When orthorhombic ScSCl in Pmmn is calculated with DFT (r2SCAN) (remark: doubtful: it includes the strain energy of another functional's geometry), the ΔE$_f$ is -2.34 eV/atom.
We ran MACE-MPA-0 (machine-learned potential) on orthorhombic Pt$_3$PdNi$_4$ in Pmm2 and found that its ΔE$_f$ is -0.03 eV/atom.
We ran vdW-DF-cx on orthorhombic Cr$_2$PdB$_2$ in Immm (remark: not the ground state; doubtful: it includes the strain energy of another functional's geometry) and found that its ΔE$_f$ is -0.16 eV/atom.
When Sr2AsBr in R-3m is calculated with DFT (r2SCAN), the ΔE$_f$ is -1.90 eV/atom.
When rhombohedral BiAsSe$_2$Te in R$\bar{3}$m is calculated with mBEEF (remark: doubtful: it includes the strain energy of another functional's geometry), the ΔE$_f$ is -0.08 eV/atom.
When orthorhombic Ga$_6$AsBi$_5$ in C222 is calculated with PET-MAD-S 1.6 (machine-learned potential), the ΔE$_f$ is -0.07 eV/atom.
We ran DFT (LDA) on MnNbS4 in P2/m (remark: doubtful: it relaxed to a cell whose proportions differ from the given one's by over 8%) and found that its ΔE$_f$ is -0.90 eV/atom.
When monoclinic ordered In$_{0.75}$Ga$_{0.25}$P$_{0.25}$Sb$_{0.75}$ in Pm is calculated with hybrid DFT (HSE06) (remark: doubtful: it includes the strain energy of another functional's geometry), the ΔE$_f$ is -0.23 eV/atom.
We ran hybrid DFT (HSE06) on cubic LiPd$_2$In in Fm$\bar{3}$m and found that its ΔE$_f$ is -0.75 eV/atom.
When rhombohedral Sc$_4$RhCu$_2$Al in R$\bar{3}$m is calculated with DFT (PBEsol), the ΔE$_f$ is -0.50 eV/atom.
We ran MACE-MPA-0 (machine-learned potential) on K7NaO4 in Imm2 and found that its ΔE$_f$ is -1.10 eV/atom.
We ran DFT (r2SCAN) on tetragonal Hf$_4$MoN$_4$ in I4/m and found that its ΔE$_f$ is -1.57 eV/atom.